## HfTa2Rh3Zn6 (Cmm2, No. 35)
TM results
remark: doubtful: it includes the strain energy of another functional's geometry
E_mix (ref. TaRhZn2 and HfRhZn2, both P4mm): 5.558 meV per atom